r²SCAN+rVV10 predicts that the reaction Zn-O + H2 → Zn-H + H-O of one molecule with one Zn-O bond in Zn2SiO4 (amorphous) (at one 2.01 Å bond picked for a low product, with the attacked Zn bonded to 5 O, and the leaving O to 1 Si and 2 Zn at angles of 95° and 140° to the bond, in the product) (remark: a learned potential made the glass; other bonds change too; reducing the cations instead may be far more favourable) has a leaving-group distance d(Zn–O_lg) at the attacked Zn of 3.17 Å, a distance of the molecule's attacking hydrogen atom from the attacked zinc atom of 1.62 Å, a distance of the transferred hydrogen from the incoming molecule's attacking hydrogen of 3.18 Å and an O···H distance (leaving atom to transferred atom) of 0.99 Å.